Computed values

1. BaSrMg4Cu4 (Cmmm): AM05 (remark: doubtful: it includes the strain energy of another functional's geometry) BaMg2Cu2–SrMg2Cu2 mixing energy (I4/mmm endmembers as reference) 2.676 meV atom⁻¹